First-principles data

crystal  space group  case  functional  remark  result
initially clean Al(110) with 4.4 O atoms added per nm²  -  recoil ejection of O from the surface, PKA: outermost O with 2 O–Al bonds to the surface, E_PKA = 10.63 eV, direction: outward normal, cell: 0.90 nm², temperature: 0 K, one trajectory  r2SCAN molecular dynamics  -  oxygen height increase Δh at 62.41 fs 3.57 Å; oxygen height increase Δh at 79.08 fs 4.06 Å; oxygen height increase Δh at 100.08 fs 4.56 Å
anatase titania  -  nitrogen dopant on an oxygen site neighboring a nitrogen dopant on an oxygen site, charge -1, spin 1/2, about C1 symmetry, nucleus: O with 3 Ti at 1.92 to 2.00 Å, 2.75 Å from the atom with the most spin  r2SCAN on HSE06 geometries  this charge is never the stable one  e²qQ/h for ¹⁷O -0.78 MHz; site spin magnetisation (Voronoi-cell integration) 0.038 electrons
Ti-substituted Hf0.25Zr0.75O2 (monoclinic, P21/c) with a Ti cation fraction of 3.12%  -  stress-free, Zr24Hf7TiO64 SQS supercell, one configuration  r2SCAN  not checked against measurements  calculated energy gap (counting any defect levels) 3.39 eV
isolated Cs adatom on an unsupported hBN monolayer  -  -  HSE06  lacks dispersion, which matters here; such sites, shapes and spins missed their lab check  shortest Cs–N interatomic distance at charge 0 4.85 Å; atomic charge of Cs by Bader partitioning, total charge 0 0.09 e
aqueous protolysis reaction [Ru(C2H3N3)2(H2O)4]³⁺ ⇄ [Ru(C2H3N3)2(OH)(H2O)3]²⁺ + H⁺  -  ligand, in any protonation state: 1,2,4-triazole  ωB97M-V/C-PCM//B3LYP-D4 with no outer waters and a literature proton hydration energy  the same calculation in ωB97M-V/SMD missed its lab check  acid ionization constant (pK_a) at 25 °C -10.4
dissociation of adsorbed SiH3Cl into adsorbed SiH3 and adsorbed Cl on Ni-terminated δ-Ni2Si(100), axes ordered b < a < c, at a PF3 precoverage of 2.9 nm⁻²  -  in-plane cell area 1.05 nm²  optB88-vdW//rev-vdW-DF2  the same calculation in rev-vdW-DF2 missed its lab check on clean surfaces' barriers; the layer rearranges into a higher form than its reference, and a lower one may exist; the barrier may be too high, as the path starts above the reactants' lowest state  ETS − E(separately adsorbed products) 0.99 eV
hexagonal lanthanum(III) oxide  -  fluorine dopant on an oxygen site neighboring a strontium dopant on a lanthanum site, charge +1, spin 1/2, on the O site with 6 La at a mean 2.73 Å, about C1 symmetry, nucleus: O with 5 La at 2.79 to 2.83 Å, 1 Sr at 2.83 Å and 6 O at 2.98 to 3.19 Å, with the most spin  HSE06  a lower, rearranged state exists  ¹⁷O principal hyperfine coupling constant (smallest in magnitude) 85.8 MHz; intermediate-magnitude principal value of the ¹⁷O hyperfine tensor 86.3 MHz; oxygen-17 hyperfine interaction tensor eigenvalue farthest from zero -280 MHz; core correction A1c to the ¹⁷O Fermi-contact hyperfine coupling 105 MHz
zirconium disilicide (ZrSi2)  Cmcm, no. 63  Cl_i diffusion, stable site: Cl on an Si site with the Si kicked out, topmost saddle for [100] hopping, Cl surrounded by 2 Zr and 8 Si, host Si pushed off-site  r2SCAN  -  shortest chlorine-zirconium distance 2.56 Å; shortest chlorine-silicon distance 2.62 Å; Cl–vacancy distance (vacancy on the nearest ideal Si site) 1.14 Å
pristine AlN (10-10) facet  -  surface Al atom (bonded to 3 N, and to O of the adsorbate; level with the adsorbate-free surface's top heavy atom; Al-N 1.78 to 1.91 Å, Al-adsorbate O 1.82 Å) beside intact adsorbed Mo(CO)6, surface coverage 1.08 nm⁻²  PBEsol ΔSCF on r2SCAN+rVV10 geometries  its lab check passed, but had no case like this; a bond of the surface opens  Al 2p3/2 binding energy shift relative to the substrate peak 0.05 eV
GaP (F-43m) at 6.25% Sn occupancy of the Ga site (1.5×10²¹ Sn atoms per cm³)  -  neutral dopants arranged periodically, fixed undoped r2SCAN cell, without spin-orbit interaction  HSE06 on r2SCAN geometries  this method missed its lab check  optical effective mass m*_opt from rigidly filling the undoped host's conduction band with as many electrons 0.411 mₑ; unscreened plasma frequency ħω_p (rigid-band model of the undoped host, same electron density) 2.28 eV
clean (10-10)-oriented β-Si3N4 surface  -  etch step HBr(g) → Br (on 1 Si) + H (on 1 N) (HBr splitting its H-Br bond, starting over Si and N), simulation cell of 1.32 nm²  HSE06-D3(BJ)//r2SCAN+rVV10  not checked against measurements  energy of adsorption before reaction (negative = favourable) -0.77 eV; reaction energy from separated reactants to product -2.16 eV
amorphous InGaZnO_x (In/Ga/Zn molar ratio 5/1/6)  -  12 O atoms (those within 4 Å of the defect) at interstitial H (charge -1; as H on metal; nearest metals Zn at 1.6 Å, In at 2.0 Å, In at 3.3 Å, In at 3.3 Å and Zn at 3.4 Å)  r2SCAN  not checked against measurements; a learned potential made the glass; usually not the lowest form at this charge; without the cell's charged background, about 0.2 eV higher per unit of positive charge  initial-state contribution to the mean oxygen 1s binding-energy shift from the same atoms in the absence of the defect 0.06 eV
perovskite SrTiO3 with 4 Nd for Sr and 4 Al for Ti in 8 formula units  -  one quasi-random cell, stress-free, space group Cc  DD-PBE0 on r2SCAN+rVV10 geometries  not checked against measurements; 4f levels left out  calculated energy gap 4.23 eV
CaF2  Fm-3m  Na on Ca's site next to interstitial F, charge 0, atom: F with 3 Ca at 2.30 to 2.32 Å, 1 Na at 2.50 Å and 1 F at 2.89 Å, 2.5 Å from the defect  r2SCAN ΔSCF  such values missed their lab check, which had only other elements  ΔBE(F 1s) vs. defect-free bulk -0.44 eV; F 1s initial-state CLS vs. defect-free bulk -0.45 eV; ΔEB(F 1s) due to final-state effects (vs. the pristine host) 0.01 eV
dissociation of adsorbed SiH3CH3 into adsorbed SiH2CH3 and H on PF3-precovered Co/Si-terminated CoSi(100) (4.3 PF3/nm²)  -  in-plane cell area 1.17 nm²  harmonic transition-state theory on r2SCAN+rVV10//rev-vdW-DF2  the same calculation in rev-vdW-DF2 missed its lab check on clean surfaces' barriers; the slab's lower magnetic state isn't used  log10 of the forward rate coefficient in s⁻¹ at 200 °C 11.4; log10 of the forward rate coefficient in s⁻¹ at 300 °C 11.7; log10 of the forward rate coefficient in s⁻¹ at 400 °C 11.8; log10 of the site-normalized backward rate constant in s⁻¹ at unit coverages, 300 °C 11.8; common logarithm of the reaction probability per surface collision from the gas phase at 300 °C, layer blocking not included 0.0
a-SiO2/a-InGaZnO4 stack  -  Ga atom (bonded to 4 O at 1.80 to 2.03 Å; 2.8 Å from the defect's centre; 3.5 Å into the amorphous InGaZnO4 from the interface) at an O vacancy with 2 N in place of 2 O beside it (charge +5; spin moment 1 μB; 1.4 Å into the amorphous InGaZnO4 from the interface) in a stack  r2SCAN ΔSCF on HSE06 geometries  atoms' shifts narrowly missed their lab check; one small model of the interface; the mean of any spin-split line; includes a wider rearrangement of the stack; an unsure alignment; atoms move off their sites; the defect has rebonded away from its first site  core-level shift (CLS) of Ga 2p from its mean binding energy inside the pristine (defect-free) amorphous InGaZnO4 1.16 eV
amorphous HfO2 slab, bare before 2.5 HF per nm² were added  -  recoil ejection of OH from the surface, 8.592 eV of recoil energy imparted along the outward normal to the entire OH moiety, attached via 3 O–Hf bonds with its O lying 1.76 Å beneath the topmost atom, 1.19 nm² simulation cell, 0 K, single run  r2SCAN molecular dynamics  a learned potential made the glass  sum of the sphere-projected local magnetic moments on the OH at 5.58 fs 0.00 Bohr magnetons; sum of the sphere-projected local magnetic moments on the OH at 11.76 fs 0.00 Bohr magnetons; sum of the sphere-projected local magnetic moments on the OH at 19.24 fs 0.00 Bohr magnetons; sum of the sphere-projected local magnetic moments on the OH at 27.98 fs 0.00 Bohr magnetons; sum of the sphere-projected local magnetic moments on the OH at 36.98 fs 0.36 Bohr magnetons; sum of the sphere-projected local magnetic moments on the OH at 48.85 fs 0.47 Bohr magnetons
reaction NiCp(NO)(g) + 1/2 Si2H6(g) → NiSi(s) + 4/5 CpH(g) + CO(g) + 1/10 H2(g) + NH3(g)  -  -  CCSD(T) with measured sublimation enthalpies and rev-vdW-DF2's formation energy of the solid  -  ΔrH(298 K) -3.43 eV
corundum (aluminium oxide)  -  chlorine dopant on an oxygen site neighboring an yttrium dopant on an aluminum site, charge 0, spin 1/2, about C1 symmetry, nucleus: Al with 6 O at 1.83 to 2.02 Å, 2.89 Å from the atom with the most spin  HSE06  this charge is never the stable one; the sign means little, as η is near 1  aluminum-27 nuclear quadrupole coupling eQV_zz/h -3.65 MHz; quadrupolar asymmetry parameter ηQ 0.96
titanium disilicide (TiSi2)  Cmcm, no. 63  silver interstitial  r2SCAN  -  QTAIM atomic charge q(Ag) -1.70 e; Ag magnetic moment 0 Bohr magnetons; relaxation volume ΔV_rel 28.5 Å3; shortest silver-silicon distance 2.26 Å; shortest silver-titanium distance 2.80 Å
outward transport of nitrogen atoms at the Al3Ti (110) facet terminated by aluminum  -  10.0 N/nm² adlayer (7 per cell), initial state: weakest-bound atom at its most stable site up to 2.15 Å deep, final state: at its most stable surface site, others adsorbed throughout  rev-vdW-DF2  not checked against measurements; the layer reconstructs the surface, and other reconstructions may be lower; a whole plane shifted sideways, so it may depend on the slab's size; metastable, as a structure with a displaced host atom lies lower; the highest saddle may be that of a move along the surface; the saddle leads to a state with a displaced host atom; not the effective barrier, as the route passes a lower minimum that would trap the atom  saddle-point energy relative to the initial site, ZPE not included 1.25 eV
wurtzite zinc(II) oxide  -  indium dopant on a zinc site neighboring a sodium dopant on a zinc site, charge 0, atom: In with 4 O at 2.02 to 2.09 Å, part of the defect  HSE06 ΔSCF on r2SCAN geometries  such values missed their lab check, which had only other elements  In 3d XPS chemical shift vs. In on the Zn site (q = +1) -0.52 eV
clean Ge(100)-p(2×2) with buckled dimers  -  intact adsorbed GaEt3, surface coverage 0.78 nm⁻²  r2SCAN on r2SCAN+rVV10 geometries  at best metastable, as a reacted form is lower  adsorbate-induced vacuum level shift relative to the adsorbate-free surface -0.11 eV
amorphous In-Ga-Zn oxide (In:Ga:Zn = 3:1:1)  -  O atom (bonded to 3 In and 1 Ga; to 2 In and 1 Ga without the defect; 2.40 Å from the defect) at interstitial H (charge -1; as a hydroxyl; nearest metals Ga at 2.4 Å, Ga at 2.4 Å, In at 3.0 Å, In at 3.0 Å and Zn at 3.3 Å)  LAK on r2SCAN geometries  such values missed their lab check; a learned potential made the glass; metals trap two of the electrons, and in HSE06 such forms are almost never as stable as charge +1; includes a lasting rearrangement of the glass  oxygen-17 quadrupolar coupling C_Q 2.85 MHz